Computed values

We ran r2SCAN on the (1 0 0) surface plane of NbRuO4 in P-42_1m, tetragonal (7.2-Å-thick slab) and found that its average nearest-neighbor distance ⟨dNN⟩ is 1.897 Å, its height difference between the highest and lowest nuclei in the film is 6.927 Å and its shortest interatomic distance d_min is 1.827 Å.

We ran HSE06 on the (1 0 1) surface plane of TlNaO2 in I4_1/amd, tetragonal (12.8-Å-thick slab) and found that its average nearest-neighbor distance ⟨dNN⟩ is 2.159 Å, its height difference between the highest and lowest nuclei in the film is 11.67 Å and its shortest interatomic distance d_min is 2.035 Å.

When the (1 1 0) surface plane of NaCl-type indium(III) arsenide (8.0-Å-thick slab) is calculated with r2SCAN, the average nearest-neighbor distance ⟨dNN⟩ is 2.712 Å, the height difference between the highest and lowest nuclei in the film is 6.212 Å and the shortest interatomic distance d_min is 2.711 Å.

We ran r2SCAN on the (11-20) surface of Sc2InSe in P63/mmc (9.1 Å film) and found that its average nearest-neighbor distance ⟨dNN⟩ is 2.711 Å, its height difference between the highest and lowest nuclei in the film is 7.948 Å and its shortest interatomic distance d_min is 2.605 Å.

When the (11-20) surface plane of VZrHf2N4 in R3m, rhombohedral (4.7-Å-thick slab) is calculated with r2SCAN, the average nearest-neighbor distance ⟨dNN⟩ is 2.073 Å, the height difference between the highest and lowest nuclei in the film is 3.342 Å and the shortest interatomic distance d_min is 1.827 Å.

When the (0 0 1) surface plane of FeTiP in Pnma, orthorhombic (13.4-Å-thick slab) is calculated with PBEsol, the average nearest-neighbor distance ⟨dNN⟩ is 2.319 Å, the height difference between the highest and lowest nuclei in the film is 12.31 Å and the shortest interatomic distance d_min is 2.213 Å.

When the (11-20) surface plane of delafossite CoPdO2 (5.6-Å-thick slab) is calculated with PBEsol, the average nearest-neighbor distance ⟨dNN⟩ is 1.871 Å, the height difference between the highest and lowest nuclei in the film is 4.228 Å and the shortest interatomic distance d_min is 1.804 Å.

When a (001)-oriented film of PtNi (approximately 8 Å thick, with Fe on the outermost Ni sites) is calculated with PBEsol, the average nearest-neighbor distance ⟨dNN⟩ is 2.607 Å, the geometric thickness (center to center of the outermost atoms) is 5.701 Å and the shortest interatomic distance between a substituted site and the remainder of the film is 2.607 Å.

When the (0 0 1) surface plane of PtCoSi2 in P2_1, monoclinic (4.7-Å-thick slab) is calculated with r2SCAN, the average nearest-neighbor distance ⟨dNN⟩ is 2.326 Å, the height difference between the highest and lowest nuclei in the film is 2.868 Å and the shortest interatomic distance d_min is 2.291 Å.

We ran PBEsol on the (10-11) surface of Sc4HfN4 in R-3m (8.2 Å film) and found that its average nearest-neighbor distance ⟨dNN⟩ is 2.107 Å, its height difference between the highest and lowest nuclei in the film is 7.354 Å and its shortest interatomic distance d_min is 2.019 Å.

When the (0 0 1) surface plane of dicobalt carbide in Pnnm, orthorhombic (4.3-Å-thick slab) is calculated with PBEsol, the average nearest-neighbor distance ⟨dNN⟩ is 1.837 Å, the height difference between the highest and lowest nuclei in the film is 2.873 Å and the shortest interatomic distance d_min is 1.811 Å.

When a (11-20)-oriented film of AgBa2Si (~9 Å thick, indexed on the ordered crystal's axes, outermost Ag replaced by Au) is calculated with PBEsol, the average nearest-neighbor distance ⟨dNN⟩ is 2.862 Å, the geometric thickness (center to center of the outermost atoms) is 6.900 Å and the shortest interatomic distance between a substituted site and the remainder of the film is 2.463 Å.

When the (110) surface of Nb5VW4 in P4/mmm (9.0 Å film) is calculated with r2SCAN, the average nearest-neighbor distance ⟨dNN⟩ is 2.685 Å, the height difference between the highest and lowest nuclei in the film is 6.814 Å and the shortest interatomic distance d_min is 2.561 Å.

We ran r2SCAN on the (1 0 0) surface plane of Sn6AgAu2Pd3 in C2/m, monoclinic (6.6-Å-thick slab) and found that its average nearest-neighbor distance ⟨dNN⟩ is 2.707 Å, its height difference between the highest and lowest nuclei in the film is 5.621 Å and its shortest interatomic distance d_min is 2.615 Å.

When the (1 0 0) surface plane of Rh5Ge3 in Pbam, orthorhombic (5.4-Å-thick slab) is calculated with r2SCAN, the average nearest-neighbor distance ⟨dNN⟩ is 2.445 Å, the height difference between the highest and lowest nuclei in the film is 4.348 Å and the shortest interatomic distance d_min is 2.392 Å.

When the (0001) surface plane of hexagonal lanthanum(III) bromide (20.0-Å-thick slab) is calculated with HSE06, the average nearest-neighbor distance ⟨dNN⟩ is 3.033 Å, the height difference between the highest and lowest nuclei in the film is 18.51 Å and the shortest interatomic distance d_min is 2.931 Å.

When the (1 1 0) surface plane of Zn2Ni3Ti in P4/mmm, tetragonal (3.8-Å-thick slab) is calculated with r2SCAN, the average nearest-neighbor distance ⟨dNN⟩ is 2.423 Å, the height difference between the highest and lowest nuclei in the film is 2.266 Å and the shortest interatomic distance d_min is 2.398 Å.

We ran r2SCAN on the (1 1 0) surface plane of CuNi2W in P4/mmm, tetragonal (5.6-Å-thick slab) and found that its average nearest-neighbor distance ⟨dNN⟩ is 2.485 Å, its height difference between the highest and lowest nuclei in the film is 3.670 Å and its shortest interatomic distance d_min is 2.467 Å.

When the (1 1 0) surface plane of RuNb2Ta2 in I4/mmm, tetragonal (9.0-Å-thick slab) is calculated with r2SCAN, the average nearest-neighbor distance ⟨dNN⟩ is 2.689 Å, the height difference between the highest and lowest nuclei in the film is 6.933 Å and the shortest interatomic distance d_min is 2.580 Å.

When the (1 0 0) surface plane of Cu5Ag2 in I4/mmm, tetragonal (6.9-Å-thick slab) is calculated with r2SCAN, the average nearest-neighbor distance ⟨dNN⟩ is 2.492 Å, the height difference between the highest and lowest nuclei in the film is 5.683 Å and the shortest interatomic distance d_min is 2.372 Å.

When the (0 0 1) surface plane of RhTa in P2/m, monoclinic (11.3-Å-thick slab) is calculated with r2SCAN, the average nearest-neighbor distance ⟨dNN⟩ is 2.651 Å, the height difference between the highest and lowest nuclei in the film is 9.206 Å and the shortest interatomic distance d_min is 2.628 Å.

We ran r2SCAN on the (1 1 0) surface plane of cerium mononitride in Fm-3m, cubic (5.3-Å-thick slab) and found that its average nearest-neighbor distance ⟨dNN⟩ is 2.415 Å, its height difference between the highest and lowest nuclei in the film is 3.482 Å and its shortest interatomic distance d_min is 2.339 Å.

When the (111) surface of L12 ZrPt3 in Pm-3m (4.6 Å film) is calculated with r2SCAN, the average nearest-neighbor distance ⟨dNN⟩ is 2.699 Å, the height difference between the highest and lowest nuclei in the film is 2.347 Å and the shortest interatomic distance d_min is 2.699 Å.

We ran r2SCAN on the (1 1 0) surface plane of Zn2Lu in Imma, orthorhombic (3.7-Å-thick slab) and found that its average nearest-neighbor distance ⟨dNN⟩ is 2.658 Å, its height difference between the highest and lowest nuclei in the film is 2.998 Å and its shortest interatomic distance d_min is 2.585 Å.

When the (0001) surface plane of AlP3 in R-3m, rhombohedral (9.1-Å-thick slab) is calculated with r2SCAN, the average nearest-neighbor distance ⟨dNN⟩ is 2.263 Å, the height difference between the highest and lowest nuclei in the film is 7.587 Å and the shortest interatomic distance d_min is 2.203 Å.

We ran HSE06 on the (11-20) surface plane of BaKSb in P6_3/mmc, hexagonal (6.0-Å-thick slab) and found that its average nearest-neighbor distance ⟨dNN⟩ is 3.496 Å, its height difference between the highest and lowest nuclei in the film is 3.398 Å and its shortest interatomic distance d_min is 3.386 Å.

We ran r2SCAN on the (110) surface of ScNi in Pm-3m (13.3 Å film) and found that its average nearest-neighbor distance ⟨dNN⟩ is 2.628 Å, its height difference between the highest and lowest nuclei in the film is 11.24 Å and its shortest interatomic distance d_min is 2.530 Å.

When the (11-20) surface of NbPtGe in P-6m2 (8.6 Å film) is calculated with r2SCAN, the average nearest-neighbor distance ⟨dNN⟩ is 2.570 Å, the height difference between the highest and lowest nuclei in the film is 6.721 Å and the shortest interatomic distance d_min is 2.394 Å.

When the (100) surface of PtSnTe in Pca21 (9.7 Å film) is calculated with r2SCAN, the average nearest-neighbor distance ⟨dNN⟩ is 2.621 Å, the height difference between the highest and lowest nuclei in the film is 8.225 Å and the shortest interatomic distance d_min is 2.550 Å.

When the (1 0 0) surface plane of VTa3Hf2C6 in C2/m, monoclinic (4.7-Å-thick slab) is calculated with r2SCAN, the average nearest-neighbor distance ⟨dNN⟩ is 2.155 Å, the height difference between the highest and lowest nuclei in the film is 3.136 Å and the shortest interatomic distance d_min is 2.116 Å.

We ran PBEsol on a (110)-oriented film of iron monosilicide (approximately 14 Å thick, with Os on the outermost Fe sites) and found that its average nearest-neighbor distance ⟨dNN⟩ is 2.351 Å, its geometric thickness (center to center of the outermost atoms) is 12.29 Å and its shortest interatomic distance between a substituted site and the remainder of the film is 2.386 Å.

We ran PBEsol on the (101) surface of BaMn2Ge2 in I4/mmm (3.8 Å film) and found that its average nearest-neighbor distance ⟨dNN⟩ is 2.552 Å, its height difference between the highest and lowest nuclei in the film is 2.832 Å and its shortest interatomic distance d_min is 2.358 Å.